Simulation summary

We ran r2SCAN shifted to the HSE06 gap with spin–orbit coupling on rhombohedral TlCaTeBr (R3m, #160) and found that its refractive index at long wavelengths is 2.44, its electronic permittivity is 5.97, its refractive index at 589 nm is 2.69, its birefringence at long wavelengths is 0.013, its birefringence at 589 nm is 0.016 and its onset of direct absorption at 1 per μm is 2.80 eV.
We ran r2SCAN+U shifted to the HSE06 gap on monoclinic CaV2(PO4)3 (C2, #5) and found that its refractive index at long wavelengths is 1.90, its electronic permittivity is 3.61, its refractive index at 589 nm is 1.50, its birefringence at long wavelengths is 0.050, its birefringence at 589 nm is 0.611 and its onset of direct absorption at 1 per μm is 1.76 eV.